{"compound": "rhombohedral ScTaMn₄", "space_group": "R3m", "method": "r2SCAN", "saturation magnetisation μ_0M_s [T]": 0.54, "spin polarization of the density of states at the Fermi level [%]": 56}
{"compound": "Hf3ZrAs2P2", "space_group": "P3m1", "method": "r2SCAN", "D(E_F) [per eV per atom]": 0.24}
{"compound": "orthorhombic YMgAg", "space_group": "Pnma", "method": "r2SCAN", "mean Bader atomic volume of yttrium [Å³]": 19.0, "mean Bader atomic volume of magnesium [Å³]": 8.8, "mean Bader atomic volume of silver [Å³]": 42.3}
{"compound": "monoclinic Rb₂PmPuTe₄", "space_group": "P2/m", "method": "r²SCAN+rVV10", "formation energy per atom [eV per atom]": -1.56}
{"compound": "monoclinic CsKCdCl₄", "space_group": "P2₁/m", "method": "r²SCAN+rVV10", "b-axis hole effective mass [m_e]": 0.55, "hole effective mass at 2° from [101] [m_e]": 27}
{"compound": "monoclinic Rh₄SiAs₃", "space_group": "Pm", "method": "r2SCAN", "bulk resistivity times mean free path along the axis where the product is largest [×10⁻¹⁶ Ω m²]": 41.6}
{"compound": "BiRh2Te2", "space_group": "P63/mmc", "method": "r²SCAN+rVV10", "bulk resistivity times mean free path along the axis where the product is largest [×10⁻¹⁶ Ω m²]": 36.6}
{"compound": "hexagonal CsNiF₃", "method": "r²SCAN+U shifted to the HSE06 gap", "long-wavelength index of refraction": 1.53, "electronic dielectric constant": 2.33, "refractive index n (λ = 589 nm)": 1.54, "Δn(λ → ∞)": 0.020, "optical anisotropy Δn (589 nm)": 0.022, "V_d": 75, "experimental value": "refractive index = 1.5102 (at 589 nm, greatest principal value)"}
{"compound": "cubic DyPd₂In", "space_group": "Fm3̄m", "method": "r2SCAN", "formation energy per atom [eV per atom]": -0.89}
{"compound": "triclinic VNCl₄", "space_group": "P1̄", "method": "r²SCAN+U+rVV10", "conduction-band effective mass at 2° from [111] [m_e]": 4.9, "conduction-band effective mass at 7° from [11̄0] [m_e]": 30}
{"compound": "tetragonal La₅Si₄", "space_group": "P4₁2₁2", "method": "r2SCAN", "magnetic moment [μ_B/atom]": 0.22}
{"compound": "cubic Fr₂LiGdBr₆", "space_group": "Fm3̄m", "system": "155Gd nuclear gamma resonance (NGR) spectrum", "method": "r²SCAN+rVV10", "Gd Mössbauer isomer shift with respect to a source in SmPd₃ [mm/s]": 0.52, "Gd quadrupole interaction eQV_zz [mm/s]": 0.00}